SnAs2O4 (space group P21/c) by r2SCAN -> shear modulus of elasticity 15.5 GPa, E-modulus 35.6 GPa, Poisson ratio (ν) 0.15, theoretical density 4.66 g/cm3, bulk modulus of elasticity 16.6 GPa, universal anisotropy 0.62